PBEsol predicts that cubic LiNbOsSi (No. 216) has an enthalpy of formation of -0.49 eV atom⁻¹.
LAK gives monoclinic Rb₂HfCl₂Br₄ (No. 12) (remark: doubtful: it includes the strain energy of another functional's geometry) an enthalpy of formation of -2.15 eV atom⁻¹.
PBEsol+D3(BJ) gives orthorhombic barium disulfide (No. 71) (remark: doubtful: it includes the strain energy of another functional's geometry) an enthalpy of formation of -1.57 eV atom⁻¹.
PBEsol gives HfTiIr6 (Fm-3m) an enthalpy of formation of -0.73 eV atom⁻¹.
PBEsol predicts that rhombohedral Ti₂Pt₂GeSi (No. 160) has an enthalpy of formation of -0.94 eV atom⁻¹.
rSCAN predicts that trigonal ScGa₃Al₄N₈ (No. 156) (remark: doubtful: it includes the strain energy of another functional's geometry) has an enthalpy of formation of -1.25 eV atom⁻¹.
HSE06 gives Na2InGaTe4 (I-42m) an enthalpy of formation of -0.68 eV atom⁻¹.
HSE06+D3(BJ) gives Td-WSe2 (Pmn21) (remark: doubtful: it includes the strain energy of another functional's geometry) an enthalpy of formation of -0.49 eV atom⁻¹. In experiments on WSe2 (P63/mmc), the formation enthalpy is -190.2 kJ/mol (298.15 K, third-law evaluation of vapour pressures at 1173-1423 K, uncertainty 10 kJ/mol, Knudsen effusion).
HSE06 predicts that tetragonal TaPt₈ (No. 139) has an enthalpy of formation of -0.51 eV atom⁻¹.
vdW-DF predicts that cubic Hf₂RuPd (No. 225) (remark: doubtful: it includes the strain energy of another functional's geometry) has an enthalpy of formation of -0.65 eV atom⁻¹.
TM gives MgHgC4N4S4 (I-4) (remark: doubtful: it relaxed to a cell whose proportions differ from the given one's by over 8%) an enthalpy of formation of -0.07 eV atom⁻¹.
HSE06 predicts that monoclinic In₄N₃P (No. 8) (remark: doubtful: it includes the strain energy of another functional's geometry) has an enthalpy of formation of 0.07 eV atom⁻¹.
r2SCAN gives cubic ZrRhCo₄ (No. 216) an enthalpy of formation of -0.27 eV atom⁻¹.
SevenNet-l3i5+D3(BJ) (machine-learned potential) gives tetragonal Cu₂AlBSe₄ (No. 82) an enthalpy of formation of -0.34 eV atom⁻¹.
LAK gives tetragonal CrSn₂ (No. 139) an enthalpy of formation of 0.78 eV atom⁻¹.
PET-OMat-S (machine-learned potential) predicts that rhombohedral TbY₂Si₆ (No. 166) (remark: not the ground state) has an enthalpy of formation of -0.55 eV atom⁻¹.
TPSS predicts that KLiPdO2 (C2/m) (remark: doubtful: it includes the strain energy of another functional's geometry) has an enthalpy of formation of -1.09 eV atom⁻¹.
mBEEF predicts that monoclinic Ni₆Au₃ZnCu₂ (No. 12) (remark: doubtful: it includes the strain energy of another functional's geometry) has an enthalpy of formation of -0.03 eV atom⁻¹.
SCAN predicts that hexagonal TaMoRh₆ (No. 187) (remark: doubtful: it includes the strain energy of another functional's geometry) has an enthalpy of formation of -0.46 eV atom⁻¹.
MS-B86bl gives rhombohedral ZrSn₃Te₈ (No. 166) (remark: doubtful: it includes the strain energy of another functional's geometry) an enthalpy of formation of -0.25 eV atom⁻¹.
PET-OMat-S (machine-learned potential) predicts that triclinic Ag₂Mg₂In₂TeSe₅ (No. 1) has an enthalpy of formation of -0.64 eV atom⁻¹.
PBEsol predicts that cubic Ba₂CeRuO₆ (No. 225) has an enthalpy of formation of -2.57 eV atom⁻¹.
r2SCAN+rVV10 predicts that triclinic MgCd₃Zn₂Se₆ (No. 1) has an enthalpy of formation of -0.87 eV atom⁻¹.
LDA gives trigonal Mg₂SeI₂ (No. 164) an enthalpy of formation of -1.46 eV atom⁻¹.
PBEsol gives tetragonal Al₅P₂As₂Sb (No. 119) an enthalpy of formation of -0.39 eV atom⁻¹.
HSE06 gives monoclinic strontium orthogermanate (No. 11) (remark: doubtful: it includes the strain energy of another functional's geometry) an enthalpy of formation of -2.56 eV atom⁻¹.
PET-MAD-S 1.6 (machine-learned potential) predicts that trigonal In₆P₃As₂Sb (No. 156) has an enthalpy of formation of -0.32 eV atom⁻¹.
r2SCAN predicts that Li2BaI4 (C2/m) has an enthalpy of formation of -1.78 eV atom⁻¹.
RPA@r2SCAN gives tetragonal TaPtAl (No. 107) an enthalpy of formation of -0.70 eV atom⁻¹.
BEEF-vdW gives MgScZn (P-62m) an enthalpy of formation of -0.22 eV atom⁻¹.
r2SCAN gives Na2YInI6 (R3) an enthalpy of formation of -1.48 eV atom⁻¹.
SevenNet-0 (machine-learned potential) predicts that rhombohedral lead hafnate (No. 161) has an enthalpy of formation of -2.61 eV atom⁻¹.